At the PBEsol with a finer k-mesh on r²SCAN+rVV10 geometries level, a shorted capacitor of wurtzite Al0.86B0.14N (0001) between N-ended TiN(111) electrodes (8 cation planes thick, ordered alloy with zigzag chains of the rarer cation, rock-salt TiN strained to fit the film, single domain) (remark: the same calculation in HSE06 missed its lab check; an electrode reconstructed; an interface reacted) shows a conduction-band offset from the electrode Fermi level (P away from the interface) of 3.19 eV, an electron SBH at the interface on the head side of the polarization vector of 3.15 eV, a p-type SBH (polarization away from the interface) of 1.26 eV and a depth of the valence-band maximum below the electrode Fermi level (P toward the interface) of 1.30 eV. At the r²SCAN with half a core hole level, an O atom (neighbours Ga at 1.80 Å (which has 4 O), Ga at 1.85 Å (5 O), Ga at 1.88 Å (5 O)) in amorphous Ga-Zn oxide (Ga:Zn = 5:1) (defect-free, quenched sample 4, 1 eV broadening, energy scale calibrated to ZnO's measured peak) (remark: not checked against measurements; a learned potential made the glass) shows an oxygen K-edge photoabsorption cross section at peak 1 of 4 of 0.73 Mb, a peak absorption cross section at the oxygen K edge (2nd peak out of 4) of 1.14 Mb, an absolute height of the 3rd of 4 oxygen K-edge absorption peaks of 0.95 Mb and an absolute height of the 4th of 4 oxygen K-edge XAS peaks of 0.52 Mb. At the B3LYP-D4/C-PCM level, the third intermediate in the aqueous cleavage of the Si-O bond of Si(NH2)(OH)2-OSiH3 (a cluster model of silicon oxynitride) by OH⁻ with N(CH3)4⁺ (3 further explicit waters, etchant at 1 mol/L, its parts already together, associative path; at this point: adduct) shows a Si(central)–O(leaving) bond length of 1.765 Å. At the DFT (PBEsol) level, Mg diffusion along the Σ5 (310)[001] symmetric tilt grain boundary in bcc Mo (remark: the same calculation in r2SCAN missed its lab check) shows a ΔE_seg (reference: most stable solute site in bulk Mo, negative = segregation favored) of -0.19 eV.